{"formula": "TiRh5", "sg": "No. 65", "case": "at a pressure of 5 GPa", "xc": "PBEsol", "softest optical mode frequency at q = 0 (negative if unstable) [cm^-1]": 149.9}
{"formula": "Ti5VAu2", "sg": "P-4m2", "xc": "LDA", "formation enthalpy [eV atom⁻¹]": -0.39}
{"formula": "CaLa2InO", "sg": "No. 123", "xc": "HISS", "density of electronic states g(E) within roughly 0.4 eV on either side of the Fermi level [states/eV per atom]": 0.410}
{"formula": "Hf2SnSe4Te2", "sg": "P3m1", "xc": "LDA", "density of electronic states g(E) within roughly 0.2 eV on either side of the Fermi level [states/eV per atom]": 0.243}
{"formula": "Pt2Cu5Ni", "sg": "No. 139", "case": "(100)-plane biaxial strain: -2%", "xc": "PBEsol", "remark": "doubtful: the average over energy may be far from the value at the Fermi level itself, and can even change the other way", "density of electronic states g(E) within roughly 0.2 eV on either side of the Fermi level [states/eV per atom]": 0.777}
{"formula": "ordered Cd0.25Zn0.75Se0.75Te0.25", "sg": "No. 156", "case": "+0.75% axial strain in the [11-20] direction", "xc": "SevenNet-0 (machine-learned potential)", "softest optical mode frequency at q = 0 (negative if unstable) [cm^-1]": 22.44}
{"formula": "ScZnAlO4", "sg": "No. 160", "case": "uniaxial [0001] strain of +2.4%, laterally clamped", "xc": "HSE06", "calculated energy band gap [eV]": 4.86}
{"formula": "Ga3BP3Sb", "sg": "No. 38", "xc": "rev-vdW-DF2", "formation enthalpy [eV atom⁻¹]": -0.19}
{"formula": "MnAlF5", "sg": "No. 71", "case": "(100)-plane biaxial strain: +0.8%", "xc": "r2SCAN", "net spin moment [μB per atom]": 0.71}
{"formula": "Au4CuGaAs", "sg": "P4/mmm", "xc": "LDA", "density of electronic states g(E) within roughly 0.2 eV on either side of the Fermi level [states/eV per atom]": 0.339}
{"formula": "SrIn5", "sg": "No. 191", "xc": "rev-vdW-DF2", "density of electronic states g(E) within roughly 0.2 eV on either side of the Fermi level [states/eV per atom]": 0.495}
{"formula": "AlTlP2", "sg": "I-42d", "xc": "PET-MAD-S 1.6 (machine-learned potential)", "volume per atom [Å³ per atom]": 23.7}
{"formula": "TiNi2Si2", "sg": "No. 127", "xc": "HSE06", "net spin moment [μB per atom]": 0.06}
{"formula": "molybdenum dichloride dioxide", "sg": "No. 9", "xc": "r2SCAN+rVV10", "mean first-shell distance ⟨R⟩ for the Cl site [Å]": 2.293}
{"formula": "1T-SiTe2", "sg": "P-3m1", "experimental value": "SiTe2 (phase not stated): density = 4.39 g/cm³", "xc": "r2SCAN+rVV10", "length of lattice vector a [Å]": 3.784, "c lattice constant [Å]": 6.759, "volumetric mass density [g/cm3]": 5.612, "average nearest-neighbor distance ⟨dNN⟩ [Å]": 2.714}
{"formula": "La2CdPbO4Br2", "sg": "No. 38", "xc": "r2SCAN", "average distance from Cd to its 4 nearest neighbors [Å]": 2.227}